Compound, Space group, Case, Method, Lowest zone-center optical phonon frequency (negative if imaginary) [cm-1]
TaNbC2, P4/mmm, +1.5% uniaxial strain along [110], r2SCAN, 170.3
trigonal In3GaAl2N6, P3m1, -, PET-OMAD-S (machine-learned potential), 50.89